{"compound": "Sc2Mg2Ru", "space_group": "I4/mmm", "method": "r²SCAN", "mean atomic volume [Å^3/atom]": 20.6}
{"compound": "Mn6TaO12", "space_group": "R-3", "method": "r2SCAN+U", "mean atomic volume [Å^3/atom]": 10.6}